First-principles data

| crystal | symmetry | case | functional | remark | result |
|---|---|---|---|---|---|
| Na2CdCl4 | Pbam | (010) facet, 5.9-Å-thick slab | DFT-PBE | doubtful: it includes the strain energy of another functional's geometry | surface formation energy 0.19 J m-2 |
| Ta3Ge2Si4 | C222 | - | DFT-PBE | - | average volume per atom 15.2 Å^3/atom |
| TiGeSi | Fdd2 | - | PW91 | - | DOS near EF (about ±0.4 eV) 0.362 states/eV per atom |
| body-centered cubic Mo | - | (110) facet, 6.6-Å-thick slab | DFT (LDA) | - | DOS near EF (about ±0.2 eV) 0.992 states/eV per atom |
| YScO3 | R32 | N substituting for O (site 1 of 2), substituted fraction x = 1/18 | DFT (r2SCAN) | - | substitution energy E_sub 5.44 eV |
| pyrite-type PdSe2 | - | (001) facet, 12.2-Å-thick slab | DFT (LDA) | - | ⟨dNN⟩ 2.449 Å; film thickness (nucleus to nucleus) 10.75 Å; shortest interatomic distance d_min 2.397 Å |
| TaWSi2C4 | P3m1 | neutral Ta-site vacancy, supercell size: 32 atoms | DFT-PBE | - | mean radial displacement of the defect's first coordination shell (positive outward) 0.001 Å; largest displacement magnitude among host-lattice atoms 0.155 Å |
| OsRuAl4 | C2/m | (100) facet, 16.7-Å-thick slab | MS2 | - | calculated band gap Eg 0.00 eV |